Calculated properties

Formula, Space group, Case, Functional, Remark, Result
reactant complex of the gas-phase ligand exchange Ti(N(CH3)2)2Cl2 + AlH3 → TiH(N(CH3)2)2Cl + AlH2Cl, -, S = 0, r²SCAN-D4//ωB97X-D3(BJ), not checked against measurements, relative enthalpy ΔH at 298 K (isolated reactants taken as zero) -131.8 kJ mol⁻¹
single Ni adatom on F-terminated Si(111) (one F per surface Si atom), -, -, rev-vdW-DF2, "the same calculation in r2SCAN+rVV10 missed its lab check on metal adatoms; it lies within the top layers, so is no ordinary adatom; the program warned about an electronic state; an idealized termination", atomic adsorption energy with respect to the isolated atom (negative means binding) -4.086 eV
monoclinic ZrO2, -, "point defect Se_{O}, charge +3, spin 1/2, on the O site with 3 Zr at a mean 2.09 Å, about C1 symmetry, nucleus: O with 1 Se at 1.90 Å and 3 Zr at 2.23 to 2.26 Å, 1.9 Å from the atom with the most spin", PBEsol on HSE06 geometries, this charge is never the stable one, isotropic hyperfine parameter a for ¹⁷O -18.3 MHz; uniaxial hyperfine constant b of the oxygen-17 nucleus (A∥ = a + 2b) -13.5 MHz; ¹⁷O quadrupole coupling constant -5.65 MHz; spin-up minus spin-down electron count in the atom's Voronoi cell 0.081 electrons
ZB GaAs, -, "Se_{As}–V_{Ga} pair, charge -1, spin 1/2, about Cs symmetry, nucleus: Ga with 4 As at 2.43 to 2.48 Å, 2.43 Å from the atom with the most spin, mean of 2 alike", PBEsol on HSE06 geometries, "probably depends on the cell's size; rough, as it's sensitive to the k-mesh; the isotropic part lacks core polarization", isotropic hf interaction constant a of ⁶⁹Ga -10.1 MHz; anisotropic part (A∥ − a_iso)/2 of the ⁶⁹Ga hyperfine interaction 1.76 MHz
anatase TiO2, #141, "point defect Ni_{Ti}, total magnetization (μB): 0 for q = 0, 1 for q = -1", HSE06 + one-dimensional multiphonon theory, "the same atoms are lower as another defect; the host also self-traps holes; other routes probably dominate; such values missed their lab check badly, and real capture can be far faster", "hole capture cross-section σp at 300 K via direct multiphonon emission, defect charge q = -1 before capture 1.8e-17 cm²; hole capture cross-section σp at 150 K via direct multiphonon emission, defect charge q = -1 before capture 3.5e-17 cm²; hole capture cross-section σp at 450 K via direct multiphonon emission, defect charge q = -1 before capture 1.2e-17 cm²; direct multiphonon hole capture coefficient at 300 K for the defect in charge state -1 1.7e-10 cm³/s; thermal activation energy of σp near 300 K, hole capture by the defect in charge state -1 -0.03 eV"
zircon-type ZrSiO4, -, point defect Ni_{i}, r²SCAN with HSE06 band edges, a lower state may be missing; less sure for a partly filled d or f shell; the carriers may be the host's own; a charge may not be stable; the host's gap may be too narrow, charge-state transition level (0/2-) referenced to the VBM 5.74 eV; charge-state transition level (0/2-) under the CBM 0.71 eV
beta-Ga2O3, #12, "point defect Ce_{Ga}, Ga(oct) site, q = +1, N_def = 1×10²⁶ m⁻³, 300 K, relaxation-time approx., no scattering by free electrons or holes", HSE06 (partly with r²SCAN force constants) + T-matrix and Boltzmann transport, the same calculation in r2SCAN missed its lab check on dopants that give free carriers; the defect's scattering is probably a little low, cut-off frequency below which phonon modes account for 50% of the lattice heat conduction 2.2 THz; phonon mean free path Λ corresponding to a normalized cumulative thermal conductivity of 50% 44 nm
cubic GaP, -, "Cd_{Ga}–Mg_{Ga} pair, charge -1, spin 1/2, about Cs symmetry, nucleus: P with 3 Ga at 2.33 to 2.35 Å and 1 Cd at 2.52 Å, 3.92 Å from the atom with the most spin", DD-PBE0 on HSE06 geometries, -, spin-up minus spin-down electron count in the atom's Voronoi cell 0.131 electrons
monoclinic HfO2, #14, "F_{O}–Nb_{Hf} pair, charge +1, spin 1/2, on the O site with 3 Hf at a mean 2.08 Å, about C1 symmetry, nucleus: Nb with 6 O at 1.99 to 2.21 Å and 1 F at 2.22 Å, part of the defect and with the most spin", r²SCAN on HSE06 geometries, "transition-metal guests' couplings missed their lab check; much of the isotropic part may be the PAW potential's error; the PAW potential put a test molecule's isotropic part far off; the orbital term is left out, and may be large; in a test radical the isotropic part was over 25% off the all-electron value", ⁹³Nb Fermi contact hyperfine coupling a_iso -300 MHz
α-cristobalite SiO2(101) with 4.9 single silanols per nm², -, "band of the skeletal bend at N bonded to two C and Hf (mixed with the skeletal bend at Hf bonded to three N and two O; the 2nd highest in wavenumber of 3 such; 2 modes per cell) at the reacting site after the step O-H* + Hf(NEt2)4 → O-Hf(NEt2)3* + HNEt2, 1.6 nm² cell", rev-vdW-DF2, "such values missed their lab check in r2SCAN+rVV10; the product may have lower forms; less sure, as it couples to atoms that were held", intensity-weighted band centre (harmonic) 469 cm⁻¹
the aqueous cleavage of the Si-O bond of Si(OH)2-O in the ring Si(OH)2O(SiH2O)4 (a cluster model of SiO2) by HF2⁻, -, "3 further explicit waters, etchant at 1 mol/L, associative path", ωB97M-V/C-PCM//B3LYP-D4, this method missed its lab check, "G_rel of the intermediate (adduct, 25 °C, separated reactants as reference) 16.7 kJ mol⁻¹"
[Mn(C2H5O7P2)(H2O)4]− in water, -, "octahedral, sextet, ligand bound by 2 phosphoryl O, protonated at alcohol O and phosphoryl O; ligand, in any protonation state: 1-hydroxyethane-1,1-diphosphonate", B3LYP-D4/C-PCM with no outer waters, -, O–H bond length for the most positively charged H 0.971 Å; zero-point energy correction 506.9 kJ mol⁻¹; coordination number of the Mn center 6